Calculated properties

TaNb4Ga3 [#15], neutral vacancy on the tantalum sublattice (VTa), 32-atom simulation cell
functional: HISS
density of states within about 0.4 eV of the Fermi level: 0.372 states/eV per atom

ordered Mg0.8Zn0.2Y [#123]
functional: WC
density of states within about 0.4 eV of the Fermi level: 1.040 states/eV per atom

La8Sb5Te [#82]
functional: HSE06
density of states within about 0.4 eV of the Fermi level: 0.808 states/eV per atom

V3Mo3Sn2 [#155]
functional: r²SCAN+SOC
density of states within about 0.4 eV of the Fermi level: 0.534 states/eV per atom

W3MoGe2Si6 [C2/m], neutral Ge vacancy, 36-atom cell
functional: HSEsol
density of states within about 0.4 eV of the Fermi level: 0.251 states/eV per atom

Sr2Au3Bi [#69], neutral native gold interstitial (Au_i), 36-atom simulation cell
functional: HSE06
density of states within about 0.4 eV of the Fermi level: 0.242 states/eV per atom

Ge9Si2C [P3m1], neutral Ge vacancy (site 7 of 9), 48-atom cell
functional: BEEF-vdW
density of states within about 0.4 eV of the Fermi level: 0.127 states/eV per atom

Nb3Se [Pm-3n]
functional: r2SCAN
density of states within about 0.4 eV of the Fermi level: 0.512 states/eV per atom
shear modulus (Hill average): 80.90 GPa
Young's modulus (Hill average): 209.9 GPa
elastic constant C11: 280.8 GPa
elastic constant C12: 118.7 GPa
elastic constant C44: 80.80 GPa

LaPdIn4Ga2 [#123], magnesium-on-indium substitution (MgIn), 1 of 16 replaced
functional: PBEsol
density of states within about 0.4 eV of the Fermi level: 0.305 states/eV per atom

CaNi5 [#191], neutral vacancy on the calcium sublattice (VCa), 36-atom simulation cell
functional: HSE06
density of states within about 0.4 eV of the Fermi level: 0.268 states/eV per atom
spin polarisation near the Fermi level: -24.28 %
net spin moment of the cell: 21.39 μB
largest spin moment on one atom: 0.910 μB

Nb3Au2 [#139], chromium-on-niobium substitution (CrNb) (next to 5 Au and 9 Nb), 1 of 15 replaced
functional: PBEsol
density of states within about 0.4 eV of the Fermi level: 0.673 states/eV per atom
spin polarisation near the Fermi level: 0.77 %
net spin moment of the cell: 1.5 μB
largest spin moment on one atom: 1.996 μB

Zr6AlO [#148], neutral vacancy on the aluminum sublattice (VAl), 32-atom simulation cell
functional: PBEsol
density of states within about 0.4 eV of the Fermi level: 1.030 states/eV per atom